Simulation summary

1. wurtzite AlN (space group P63mc), Pd on Al's site, charge +2, spin 1/2, about Cs symmetry, nucleus: Al with 4 N at 1.86 to 1.90 Å, 3.21 Å from the atom with the most spin, mean of 2 alike: r2SCAN on HSE06 geometries quadrupole coupling eQVzz/h of ²⁷Al 5.10 MHz, net spin on the atom (in its Voronoi cell) 0.008 electrons
2. alpha-Al$_2$O$_3$, substitutional Co impurity at the Al site, charge +1, spin 1/2, about C3 symmetry, nucleus: Al with 6 O at 1.83 to 2.01 Å, 2.64 Å from the atom with the most spin: r2SCAN on HSE06 geometries quadrupole coupling eQVzz/h of ²⁷Al 4.39 MHz, net spin on the atom (in its Voronoi cell) 0.002 electrons